compound; system; theory; remark; classical electron trapping barrier from configuration-coordinate potential energy curves, defect charge 0 before capture [eV]; nonradiative electron capture barrier in the Marcus approximation, charge state 0 before capture [eV]; activation barrier for capture of a hole at charge -1, Marcus model [eV]
ferroelectric orthorhombic HfO₂; hydrogen interstitial (Hᵢ), net spin 1 μB at charge 0 and 0 μB at charge -1, in a metastable form at charge 0; HISS; "one charge is never the lowest (negative U); such barriers missed their lab check, and real ones can be far lower"; 0.15; 0.25; 0.08